Task: estimate the PBEsol on r2SCAN geometries result for Mn diffusion via vacancies in TiAlN₂ (I4₁/amd) (ordered-alloy cell, substitutional defect at N as a complex with a N monovacancy) (remark: not checked against measurements; a lower path may be missing; activation energies built on it missed their lab check).
Answer: migration barrier in all three dimensions 3.03 eV and peak energy of the highest impurity–vacancy exchange step, measured from the most strongly bound impurity–vacancy pair 3.03 eV

Task: estimate the transition-state theory on optB88-vdW//r2SCAN+rVV10 (no better than guessing on published processes) result for the initial uptake of tetrakis(ethylmethylamido)hafnium after the inhibitor aniline (100 Pa; a layer with a one-molecule gap in each cell wherever it stays) on bare W(110) vs. a-SiO₂ (4.1 OH/nm²) (precursor pressure of 10 Pa) (remark: r2SCAN+rVV10 missed its lab check on sticking probabilities; first steps on ideal surfaces, not a film's selectivity; one patch of a glass that a learned potential made; the slab has a lower form; this approach missed its lab check on selectivity; uptake on SiO2 may be too high; uptake on W(110) may be too high).
Answer: log10 of the W(110)/SiO₂ uptake rate ratio at 150 °C 0.0, log10 of the W(110)/SiO₂ uptake rate ratio at 250 °C 0.0 and log10 of the W(110)/SiO₂ uptake rate ratio at 350 °C -0.3